Simulation summary

Formula	Symmetry	System	Theory	Remark	Energy of formation [eV per atom]
TiMo2S6	Cm	sheet, 1 layer	PET-OMAD-S (machine-learned potential)	doubtful: it includes the strain energy of another functional's geometry	-1.03
VMo₄Si₃	I4/mcm	-	SevenNet-l3i5 (machine-learned potential)	-	-0.50
PbSnTe₂	R3m	-	PBEsol	-	-0.28
Sr6TeS4Se	C2/m	-	HSE06	-	-2.21
K₂SrPbGe₂O₇	P3	-	HSE06	-	-1.87
K₃NbO₂S₂	Fmm2	-	r2SCAN	-	-1.97
Sn₂Cd₂PbSeTe₄	Cmmm	-	vdW-DF	doubtful: it includes the strain energy of another functional's geometry	-0.32
Y₆TaO₁₂	R3̄	-	MACE-MPA-0 (machine-learned potential)	-	-3.55
BiInSe₃	Pnma	-	GAM	doubtful: it includes the strain energy of another functional's geometry	-0.28
Ca₂Zn₇In	P4̄m2	-	HSE06	-	-0.21
K₂In₂I₅Br	P1	-	LDA	doubtful: it includes the strain energy of another functional's geometry	-1.29
PbSi₂Ge₃	C222₁	-	r2SCAN	-	0.14